Computed values

compound; system; functional; remark; result
initially bare TiN(100), after adding 8.4 Cl per nm²; one impact of a neutral 25 eV Ar atom, perpendicular impact 0.1 Å from the topmost atom (Cl), trajectory 0.10 Å from Cl at +2.2 Å relative to the top and 0.10 Å from Ti at the top, substrate T = 0 K; r2SCAN molecular dynamics; one trajectory, not a mean; "kinetic energy of the remaining atoms at the end of the simulation (297 fs) 7.39 eV; final potential energy gain after 297 fs 7.39 eV; energy dissipated by the damping representing the surrounding solid by the end of the 297 fs run 8.29 eV"
bare germanium (100) with p(2×2) dimer buckling; one impact of a neutral 50 eV Ar atom, θi = 0° from the normal, aim point 0.1 Å off the topmost Ge, impact parameter b = 0.10 Å (top Ge) and 1.87 Å (Ge, 1.6 Å deep), T_slab = 0 K; r2SCAN molecular dynamics; "the slab is thin for this impact; one trajectory, not a mean"; "kinetic energy of the remaining atoms at the end of the simulation (440 fs) 3.90 eV; final potential energy gain after 440 fs 13.16 eV; energy dissipated by the damping representing the surrounding solid by the end of the 440 fs run 20.19 eV"
clean α-quartz SiO2(0001) closed with siloxane bridges; one impact of a neutral 50 eV Ar atom, incident along the normal, aimed at a point 0.1 Å from the highest Si atom, on a line that passes 1.57 Å from O at the top and 1.51 Å from O 0.1 Å below the top, slab at 0 K; r2SCAN molecular dynamics; one trajectory, not a mean; "kinetic energy of the remaining atoms at the end of the simulation (379 fs) 7.89 eV; final potential energy gain after 379 fs 13.40 eV; energy dissipated by the damping representing the surrounding solid by the end of the 379 fs run 26.87 eV"
bare Si(100), with buckled dimers (p(2×2)); one impact of a neutral 25 eV Ar atom, incident at 30° from the normal, on a line that passes 0.69 Å from Si at the top and 1.27 Å from Si 1.4 Å below the top, slab at 0 K; r2SCAN molecular dynamics; one trajectory, not a mean; "kinetic energy of the remaining atoms at the end of the simulation (500 fs) 6.21 eV; final potential energy gain after 500 fs 8.86 eV; energy dissipated by the damping representing the surrounding solid by the end of the 500 fs run 8.00 eV"